compound & symmetry & system & method & remark & result \\
\hline
Pt2Ni5Ga2 & C2/m & (100) surface, 10.5 Å film & HSE12s & - & calculated band gap 0.00 eV \\
MoBr4 & C2/m & - & mBEEF & - & largest spin moment on one atom 0.941 μB \\
Hf2ZrS4Se2 & Cm & 2D sheet, 2 monolayers & r2SCAN+rVV10 & doubtful & ionization potential 6.22 eV \\
CaCo2SiGe & I4mm & - & HSE06 & - & bulk modulus 112 GPa \\
Ag2AsS3(010) surface & Imm2 & 11.4 Å thick film & PBEsol & - & surface energy 0.23 J/m² \\
Mg2LaPt(010) surface & Cmcm & 5.2 Å thick film & r²SCAN & - & mean distance to the nearest neighbour 2.765 Å; distance between the film's outermost nuclei 4.285 Å; shortest distance between two atoms 2.736 Å \\
Cu2HfSe3 & P21/m & sheet, 1 layer & vdW-DF-C09 & - & mean electron mass 0.28 electron masses \\
V3PtN & C2/m & - & r²SCAN & - & volume 11.9 Å³ per atom \\
Ta2CN(110) surface & Cmc21 & 12.4 Å thick film & HSE06 & - & calculated band gap 0.00 eV \\
SrCa4Au2 & P21/m & - & PBEsol & - & energy of formation -0.48 eV per atom \\
AgAuS2(010) surface & C2/m & 5.4 Å thick film & LDA & - & work function 5.54 eV \\
In2Ga2AsSb3 & Pm & Te-for-Sb substitution (Te_Sb) (site 3 of 3), substituted fraction x = 1/12 & r2SCAN+D3(BJ) & doubtful: it includes the strain energy of another functional's geometry & substitution energy 0.09 eV \\